Compound, Case, Functional, Remark, Result
amorphous In-Ga-Zn oxide (In:Ga:Zn = 3:1:1), "O atom (bonded to 3 In; 3.65 Å from the defect) at an O vacancy (charge +2; the missing O was bonded to 2 In, 1 Ga and 1 Zn; nearest metals Zn at 2.3 Å, In at 2.5 Å, In at 2.7 Å, Ga at 2.9 Å and In at 3.1 Å)", HSE06 on r2SCAN geometries, such values missed their lab check; a learned potential made the glass, quadrupole coupling C_Q of ¹⁷O 4.90 MHz
amorphous In-Zn oxide (In:Zn = 1:2), "O atom (bonded to 1 In and 3 Zn; 3.26 Å from the defect) at an O vacancy (charge 0; the missing O was bonded to 4 Zn; nearest metals Zn at 1.4 Å, Zn at 1.6 Å, Zn at 1.7 Å, Zn at 2.3 Å and Zn at 3.1 Å)", LAK on r2SCAN geometries, such values missed their lab check; a learned potential made the glass, quadrupole coupling C_Q of ¹⁷O 3.06 MHz
"amorphous mixed oxide of indium, gallium and zinc in the atomic proportions 2:1:1", "O atom (bonded to 2 Ga and 2 Zn; 2.82 Å from the defect) at an O vacancy with one H 3.1 Å away (charge -1; as H on metal; the missing O was bonded to 1 Ga and 2 Zn; the metals nearest to the vacant site are Zn at 1.6 Å, Ga at 1.6 Å, Zn at 2.2 Å, Zn at 2.6 Å and In at 3.3 Å)", r2SCAN, "such values missed their lab check; a learned potential made the glass; the structure isn't a minimum in HSE06; it may ionize in a larger cell; metals trap two of the electrons, and in HSE06 such forms are almost never as stable as charge +1", quadrupole coupling C_Q of ¹⁷O 2.00 MHz; field-gradient asymmetry η 0.78
amorphous InGaZnO4 (cooled at 270 K/ps), "O atom (bonded to 3 In and 1 Ga; 2.93 Å from the defect) at an O vacancy with one H 4.0 Å away (charge -1; as H on metal; the missing O was bonded to 2 In and 1 Ga; the metals nearest to the vacant site are Zn at 1.7 Å, In at 2.0 Å, In at 2.5 Å, Zn at 3.0 Å and Ga at 3.5 Å)", LAK on r2SCAN geometries, "such values missed their lab check; a learned potential made the glass; it may ionize in a larger cell; metals trap two of the electrons, and in HSE06 such forms are almost never as stable as charge +1", quadrupole coupling C_Q of ¹⁷O -1.50 MHz